First-principles data

crystal & system & theory & remark & electric quadrupole coupling constant C_Q of the O-17 nucleus [MHz] \\
\hline
amorphous InGaZnO4 quenched at 270 K/ps & O atom (bonded to 2 In, 1 Ga and 1 Zn; 2.53 Å from the defect) at an O vacancy holding two H (charge 0; as two H on metals; the missing O was bonded to 2 In and 2 Ga; nearest metals Ga at 1.8 Å, In at 2.1 Å, Ga at 2.4 Å, In at 2.5 Å and In at 3.6 Å) & HSE06 on r2SCAN geometries & such values missed their lab check; a learned potential made the glass & 4.41 \\